Computed values

Task: estimate the PBEsol on r2SCAN geometries result for one impact of a neutral 50 eV Ar atom on Si(111), with one CH3 on each top Si atom (incident along the normal, aimed at a point 0.1 Å from the highest Si atom, on a line that passes 0.96 Å from H 2.3 Å above the top and 0.99 Å from H 2.3 Å above the top, slab at 0 K, at the moment of the greatest force on the projectile) (remark: not checked against measurements; one trajectory, not a mean).
Answer: potential energy change ΔE_pot from the resting slab and far-off projectile 12.02 eV